Pt2TiTa2Se10 (space group #1), neutral platinum vacancy (site 1 of 2), simulation box of 30 atoms
functional: r2SCAN+D3(BJ)
mean density of states in a window of roughly ±0.4 eV centred on EF: 0.286 states/eV per atom

In4K4As3P (space group #1)
functional: BEEF-vdW
remark: doubtful: it includes the strain energy of another functional's geometry
E_mix (ref. KInP and KInAs, both C2/m): 1.605 meV/atom

Hg2CdSe2Te (space group #36), (110) slab, 19.8 Å thick film
functional: PBEsol+D3(BJ)
ionization potential (IP): 5.21 eV

TaMo4N5 (space group Amm2), neutral N vacancy (site 2 of 5), 50-atom cell, from the pure elements
functional: DFT (r2SCAN)
defect formation enthalpy ΔHf: 0.24 eV